compound; system; functional; remark; a [angstrom]
sphalerite-type AlN with 18.8% Be occupancy of the cation sites and a compensating vacancy fraction of 6.25% on the N sites; stress-free, one quasi-random Al39Be9N45 cell; PBEsol; not checked against measurements; 4.338